formula  functional  remark  Allen-Feldman thermal conductivity at 300 K [W/(m K)]  thermal diffusivity at 300 K [mm²/s]
amorphous Al54Ti46 oxide  r2SCAN+rVV10  a learned potential made the glass; this method failed its lab check; its conductivities tend to be low  1.34  0.521
amorphous Zr64Ti36 oxide  r2SCAN+rVV10  a learned potential made the glass; this method failed its lab check; its conductivities tend to be low  1.11  0.429
amorphous Ta87Te13 oxide  r2SCAN+rVV10  a learned potential made the glass; this method failed its lab check; its conductivities tend to be low  0.620  0.295
melt-quenched amorphous Te-Sb (10 at.% Sb, balance Te)  r2SCAN+rVV10  a learned potential made the glass; this method failed its lab check; its conductivities tend to be low  0.150  0.134
melt-quenched amorphous Te0.42S0.39Ge0.19  r2SCAN+rVV10  a learned potential made the glass; the alloy has partly unmixed; this method failed its lab check; its conductivities tend to be low  0.146  0.121
melt-quenched amorphous S0.5Sb0.23Ag0.2Se0.07  r2SCAN+rVV10  a learned potential made the glass; this method failed its lab check; its conductivities tend to be low  0.216  0.134
melt-quenched amorphous silicon-hydrogen (58 at.% Si and 42 at.% H, mass density 1.776 g cm⁻³)  r2SCAN+rVV10  a learned potential made the glass; this method failed its lab check; its conductivities tend to be low  0.435  0.266
amorphous Al50Y28Sc13La9 oxide  r2SCAN+rVV10  a learned potential made the glass; this method failed its lab check; its conductivities tend to be low  0.979  0.416
melt-quenched amorphous Si0.4Al0.36La0.24O1.7  r2SCAN+rVV10  a learned potential made the glass; this method failed its lab check; its conductivities tend to be low  0.781  0.379
amorphous Al38La31Hf24Zr7 oxide  r2SCAN+rVV10  a learned potential made the glass; this method failed its lab check; its conductivities tend to be low  0.802  0.342
melt-quenched amorphous Sn0.78In0.17Si0.05O1.92  r2SCAN+rVV10  a learned potential made the glass; this method failed its lab check; its conductivities tend to be low  0.774  0.320
melt-quenched amorphous La0.85Al0.15Ox  r2SCAN+rVV10  a learned potential made the glass; this method failed its lab check; its conductivities tend to be low  0.708  0.342
amorphous Al40Hf30Si30 oxide  r2SCAN+rVV10  a learned potential made the glass; this method failed its lab check; its conductivities tend to be low  0.790  0.354
a-S-Te-Ge (33 at.% Te and 31 at.% Ge, balance S)  r2SCAN+rVV10  a learned potential made the glass; this method failed its lab check; its conductivities tend to be low  0.144  0.116
melt-quenched amorphous TeO2-Li2O-ZnO (molar ratio 65:15:20)  r2SCAN+rVV10  a learned potential made the glass; this method failed its lab check; its conductivities tend to be low  0.498  0.228
melt-quenched amorphous hafnium zirconium scandium oxynitride (Zr/(Hf+Zr+Sc) = 0.09, Sc/(Hf+Zr+Sc) = 0.06, N/(N+O) = 0.5)  r2SCAN+rVV10  a learned potential made the glass; this method failed its lab check; its conductivities tend to be low  0.822  0.334
amorphous As37Se63  r2SCAN+rVV10  a learned potential made the glass; this method failed its lab check; its conductivities tend to be low  0.148  0.111
melt-quenched amorphous Ge0.32Se0.31Te0.21Sb0.16  r2SCAN+rVV10  a learned potential made the glass; this method failed its lab check; its conductivities tend to be low  0.170  0.127
melt-quenched amorphous Zr0.6Mg0.4O1.6  r2SCAN+rVV10  a learned potential made the glass; this method failed its lab check; its conductivities tend to be low  1.11  0.426
melt-quenched amorphous aluminum silicon oxynitride (Si/(Al+Si) = 0.5, N/(N+O) = 0.06)  r2SCAN+rVV10  a learned potential made the glass; this method failed its lab check; its conductivities tend to be low  1.07  0.521
melt-quenched amorphous Ta0.52Hf0.48O2.26  r2SCAN+rVV10  a learned potential made the glass; this method failed its lab check; its conductivities tend to be low  0.750  0.315
amorphous Sn38Zn36Ga26 oxide  r2SCAN+rVV10  a learned potential made the glass; this method failed its lab check; its conductivities tend to be low  0.826  0.317
amorphous Ge31Te48Se21  r2SCAN+rVV10  a learned potential made the glass; this method failed its lab check; its conductivities tend to be low  0.125  0.105
a-Se-Ge-S (32 at.% Ge and 25 at.% S, balance Se)  r2SCAN+rVV10  a learned potential made the glass; this method failed its lab check; its conductivities tend to be low  0.153  0.121
melt-quenched amorphous silicon yttrium aluminum oxynitride (Y/(Si+Y+Al) = 0.24, Al/(Si+Y+Al) = 0.06, N/(N+O) = 0.5)  r2SCAN+rVV10  a learned potential made the glass; this method failed its lab check; its conductivities tend to be low  0.931  0.454
melt-quenched amorphous silicon oxynitride (N/(N+O) = 0.49)  r2SCAN+rVV10  a learned potential made the glass; this method failed its lab check; its conductivities tend to be low  1.14  0.603
melt-quenched amorphous Hf0.46Al0.3Si0.24O1.85  r2SCAN+rVV10  a learned potential made the glass; this method failed its lab check; its conductivities tend to be low  0.764  0.327
amorphous Si81Al13B6 oxide  r2SCAN+rVV10  a learned potential made the glass; this method failed its lab check; its conductivities tend to be low  0.925  0.559
melt-quenched amorphous Zr0.5Bi0.25Ti0.25O1.88  r2SCAN+rVV10  a learned potential made the glass; this method failed its lab check; its conductivities tend to be low  0.847  0.348
melt-quenched amorphous Sb0.57Se0.38Ga0.05  r2SCAN+rVV10  a learned potential made the glass; this method failed its lab check; its conductivities tend to be low  0.158  0.121
melt-quenched amorphous Bi0.59Nb0.41O1.91  r2SCAN+rVV10  a learned potential made the glass; this method failed its lab check; its conductivities tend to be low  0.576  0.274
amorphous Si64Al25P11 oxide  r2SCAN+rVV10  a learned potential made the glass; this method failed its lab check; its conductivities tend to be low  0.908  0.528